First-principles data

compound	space group	system	functional	remark	result
polar orthorhombic (Pca21) HfO2 with Pr on 6.25% of the cation sites and compensating vacancies on 1.56% of the O sites	-	stress-free, one quasi-random Hf30Pr2O63 cell, uniform polarization reversal through the tetragonal structure	r²SCAN+rVV10	the tetragonal structure is distorted; 4f levels left out	volume per cation site at the transition state 33.81 Å3; computed band gap (at the transition state) 4.73 eV
diamond cubic Si	Fd-3m	Ga on Si's site next to interstitial Mn, charge 0, spin 2, about Cs symmetry	HSE06	-	N↑ − N↓ summed over all Ga atoms 0.04 electrons; N↑ − N↓ summed over all Mn atoms 3.89 electrons; N↑ − N↓ summed over all Si atoms 0.07 electrons
gaseous Mo(allyl)	-	name: (allyl)molybdenum	binary-encounter-Bethe (BEB) theory on G0W0 levels//ωB97X-D3(BJ)	not checked against measurements	total electron-impact ionization cross section at 50 eV 17.0 Å²; total electron-impact ionization cross section at 70 eV 17.2 Å²; total electron-impact ionization cross section at 100 eV 16.3 Å²; total electron-impact ionization cross section at 200 eV 12.5 Å²; total electron-impact ionization cross section at 500 eV 7.16 Å²; total electron-impact ionization cross section at 1000 eV 4.30 Å²
Cu diffusion along the coincidence interface of Ru(0001) with two sheets of graphene	-	supercell with 13:16 surface unit cells, rotation angle 13.9°, in-plane strains in graphene of -1% and -1%	rev-vdW-DF2	the same calculation in r2SCAN missed its lab check; an idealized interface	migration energy of the substitutional copper–ruthenium vacancy complex along [2-1-10] 2.07 eV; migration energy of the substitutional copper–ruthenium vacancy complex along [01-10] 2.07 eV
monoclinic (P21/c) HfO2 with Ho on 18.8% of the cation sites and compensating vacancies on 4.69% of the O sites	-	stress-free, one quasi-random Hf26Ho6O61 cell	HSE06 on r²SCAN+rVV10 geometries	not checked against measurements; 4f levels left out	computed band gap (counting any defect levels) 5.39 eV
HO2⁻(aq) oxidation of the Si–C bond of the SiC or SiCO cluster model SiF3–CH2SiH3	-	extra explicit H2O: 3, etchant: 1 mol/L, reaction type: multistep oxidation	r²SCAN-D4/SMD//B3LYP-D4	this method missed its lab check; no saddle was found, so a constrained structure stands in for it; in ωB97M-V/SMD it lies below a neighboring minimum, so is no barrier from that side	Gibbs free energy of the first transition state (Si-O bond formation) relative to the separated reactants at 25 °C 20.0 kJ/mol
HCOOH* → COOH* + H* on Ru(10-15) already carrying 5.9 × 10¹⁴ C2H5/cm²	-	simulation cell of 1.35 nm² in the surface plane	harmonic transition-state theory on rev-vdW-DF2	this method missed its lab check on clean surfaces' barriers; the layer has a lower arrangement that the search missed; the search may have missed a lower arrangement of the layer; any barrier to entering the layer is left out	log10(reaction probability per collision from the gas) at 300 °C, site blocking by the layer ignored -5.9
platinum	Fm-3m	V_Pt at the maximum of the generalized stacking fault energy curve for 1/6[11-2] slip on (111)	PBEsol on r²SCAN geometries	not checked against measurements	segregation energy at the site closest to the fault plane (negative = bound) 0.103 eV; segregation energy at the lowest-energy site near the fault (negative = bound) -0.038 eV
amorphous In-Ga-Zn oxide (In:Ga:Zn = 1:4:1)	-	O atom (bonded to 1 In and 2 Ga; 3.48 Å from the defect) at interstitial H (charge -1; as a hydroxyl; nearest metals Ga at 2.3 Å, Ga at 2.4 Å, Ga at 2.6 Å, Ga at 2.7 Å and Ga at 2.8 Å)	LAK on r²SCAN geometries	such values missed their lab check; a learned potential made the glass; metals trap two of the electrons, and in HSE06 such forms are almost never as stable as charge +1; includes a lasting rearrangement of the glass	¹⁷O quadrupolar coupling constant C_Q 6.35 MHz
amorphous ternary oxide containing gallium and zinc in a mole ratio of 5 to 1	-	Ga atom (bonded to 4 O; 3.69 Å from the defect) at interstitial H (charge +1; as a hydroxyl; nearest metals Ga at 2.4 Å, Ga at 2.5 Å, Ga at 2.9 Å, Ga at 3.1 Å and Zn at 3.3 Å)	r2SCAN	not checked against measurements; a learned potential made the glass; without the cell's charged background, about 0.2 eV higher per unit of positive charge; with the core hole its sign may differ	initial-state Ga 1s binding energy relative to the average for gallium in the defect-free film 0.40 eV; Ga 1s binding energy shift in the initial-state approximation, relative to the same atom without the defect 0.01 eV
hydroxylated (101) face of α-cristobalite SiO2 with 4.9 OH nm⁻² present as single silanols	-	band of the antisymmetric C-H stretch of CH3 bonded to N (the lower in wavenumber of 2 such; 6 modes per cell) at the reacting site after the step O-H* + HfCp(NMe2)3 → O-Hf(NMe2)3* + CpH, lateral cell size 1.6 nm²	rev-vdW-DF2	the product may have lower forms	avg. bond length (stretching bonds) 1.110 Å
aqueous redox couple [Cr(NH3)(H2O)5]³⁺/[Cr(NH3)(H2O)5]²⁺, written as [Cr(NH3)(H2O)5]³⁺ + e⁻ ⇌ [Cr(NH3)(H2O)5]²⁺	-	-	LC-ωPBE-D3(BJ)/SMD//B3LYP-D4 with no outer waters and a literature proton hydration energy	the same calculation in ωB97M-V/SMD missed its lab check; the method's mean absolute error on like measurements is 0.44 V	standard half-cell reduction potential versus SHE 0.30 V
bare W(100) surface	-	one impact of a neutral 25 eV He atom, normal impact, in-plane distance from the aim point 0.93 Å for outermost-layer W and 1.44 Å for W at depth 1.5 Å, sample at 0 K, depths referenced to the topmost host atom, negative outward	r²SCAN molecular dynamics	one trajectory, not a mean	potential energy change at 0.4 fs 0.03 eV; potential energy change at 2.2 fs 0.10 eV; potential energy change at 4.1 fs 0.28 eV; potential energy change at 6 fs 1.08 eV; potential energy change at 8 fs 7.63 eV; potential energy change at 10.4 fs 6.23 eV
clean (10-10)-oriented AlN surface	-	surface Al atom (bonded to 3 N, and to N of the adsorbate; 0.1 Å above the adsorbate-free surface's top heavy atom; one of 2 alike) beside intact adsorbed Hf(NMe2)4, coverage 0.59 × 10¹⁴ cm⁻²	r²SCAN ΔSCF on r²SCAN+rVV10 geometries	its lab check passed, but had no case like this; partly dissociated, with a bond stretched by over 18%	ΔBE(Al 2p3/2) vs. the substrate peak -0.14 eV; ΔBE_initial(Al 2p3/2) vs. substrate peak -0.20 eV; final-state (screening) contribution to the Al 2p3/2 binding energy shift from the substrate line 0.06 eV
aqueous-phase deprotonation step [B(H2PO4)(OH)2] → [B(HPO4)(OH)2]⁻ + H⁺	-	ligand, in any protonation state: phosphate	DLPNO-CCSD(T)/CBS//B3LYP-D4 plus ωB97M-V/SMD solvation with no outer waters and a literature proton hydration energy	the same calculation in ωB97M-V/SMD missed its lab check; the method's mean absolute error on like measurements is 4.4 log units	pKa (25 °C) -0.3
amorphous ternary oxide containing indium and zinc in a mole ratio of 2 to 1	-	Zn atom (bonded to 3 O; to 4 O without the defect; 2.50 Å from the defect) at an O vacancy holding two H (charge +2; as one H on metal and a hydroxyl; the missing O was bonded to 2 In and 2 Zn; nearest metals Zn at 2.2 Å, In at 2.2 Å, Zn at 2.3 Å, In at 2.6 Å and In at 2.9 Å)	HSE06 on r²SCAN geometries	such values missed their lab check; a learned potential made the glass; includes a lasting rearrangement of the glass	⁶⁷Zn quadrupolar coupling constant C_Q 45.2 MHz